First-principles data

KLiO in #216 was studied in HSE06, where its electron effective mass equals 0.47 m_0.
HgMg₃STe₃ in #38 was studied in GGA-PBEsol, where its calculated energy band gap equals 0.52 eV.
Within HSE06, CuHfMo in #129 is found to have a frequency of the lowest Γ-point optical mode (negative values denote imaginary frequencies) of 73.42 1/cm.
Within GGA-PBEsol, HfTaAl4 in F-43m (on the lattice of HfZrAl4) is found to have a mean density of states in a window of roughly ±0.2 eV centred on E_F of 0.493 states/eV per atom, an unscreened plasma energy averaged over polarisation directions of 4.053 eV and a direction-averaged ρλ of 16.50 10⁻¹⁶ Ω m².
CaIr₂Zr in #123 (-1.5% isotropic strain within the (001) plane) was studied in HSE06, where its frequency of the lowest Γ-point optical mode (negative values denote imaginary frequencies) equals 91.30 1/cm.
AgAuZn₂Zr₂ in #187 (at 7.5 GPa) was studied in LDA, where its mean density of states in a window of roughly ±0.2 eV centred on E_F equals 0.521 states/eV per atom.
Within GGA-PBEsol, AgCuMo₃Ti₃ in #146 is found to have a mean atomic volume of 15.1 Å3/atom.
Mo₄N₃ in #166 was studied in PET-MAD-S 1.6 (machine-learned potential), where its mean atomic volume equals 10.9 Å3/atom.
CoNi₄Pd in #65 (+0.75% isotropic strain within the (001) plane) was studied in EAM (force field), where its energy relative to the unstrained structure equals 0.672 meV per atom and its average in-plane stress (tensile positive) equals 1.196 GPa.
Within GGA-PBEsol, A15 niobium-germanium (under uniaxial strain of +1.5% in the [001] direction) (remark: doubtful) is found to have an energy relative to the unstrained structure of -0.795 meV per atom.
Within r²SCAN, Au₂Li₂S₄Ti in #121 is found to have a mass per unit volume of 5.237 g/cc, an avg. NN distance r_NN of 2.386 Å, a lattice parameter along the a axis of 5.853 Å, a lattice parameter c of 10.81 Å and an average bond length from Au to its 4 closest atoms of 2.518 Å.
AlGa₂InSe₃Te in #8 (-0.8% isotropic strain within the (100) plane) was studied in LDA, where its energy relative to the unstrained structure equals 1.036 meV per atom and its average in-plane stress (tensile positive) equals -0.792 GPa.
Within LDA, V3Cu2 in I4/mmm is found to have a mean atomic volume of 12.0 Å3/atom.
Within PET-OMat-S (machine-learned potential), Al₃Ga₃P₂Sb₄ in #156 (uniaxially strained by +1.5% along [112̄0], zero transverse strain) (remark: without LO-TO splitting) is found to have a highest-frequency Γ mode without LO–TO splitting of 401 1/cm.
AgPd₂S₃ in #164 was studied in HSE06, where its calculated energy band gap equals 0.69 eV.
iron tetrachloride (FeCl₄) in #65 was studied in rVV10, where its lattice parameter along the a axis equals 7.625 Å, its lattice parameter b equals 8.297 Å, its lattice parameter c equals 3.423 Å, its mass per unit volume equals 3.031 g/cc and its avg. NN distance r_NN equals 2.237 Å.